| compound | case | theory | remark | NQCC C_Q for ¹⁷O [MHz] | asymmetry parameter of the nuclear quadrupole interaction |
|---|---|---|---|---|---|
| amorphous form of InGaZnO4 | O atom (bonded to 1 In, 2 Ga and 1 Zn at 1.87 to 2.17 Å), defect-free, quenched sample 4 | r2SCAN | such values missed their lab check; a learned potential made the glass | 3.52 | 0.76 |